Computed values

At the GGA-PBEsol level, diffusion of F along the fcc Ir Σ5 (310)[001] symmetric tilt GB (remark: the same calculation in r2SCAN missed its lab check) shows a migration energy of the F–vacancy pair on Ir sites along [001] of 1.75 eV, a migration energy of the F–vacancy pair on Ir sites along [1-30] of 1.70 eV, a diffusion barrier of interstitial F along [001] of 2.31 eV and a diffusion barrier of interstitial F along [1-30] of 1.39 eV.